Simulation summary

WPt5 in P4/mmm was studied in GGA-PBEsol, where its V/N equals 15.1 Å³/atom.

Within SevenNet-0+D3(BJ) (machine-learned potential), Ag2AsOF5 in Imm2 is found to have a V/N of 17.4 Å³/atom.